Within r²SCAN+rVV10, SiMe3(NMe2) adsorbed on β-Si3N4(0001) with 6.0 Cl and 6.0 NH per nm² (associative (non-dissociative) adsorption at 0.67 nm⁻²) is found to have a shortest nonbonded N···Cl distance between adsorbate N and surface Cl of 3.10 Å.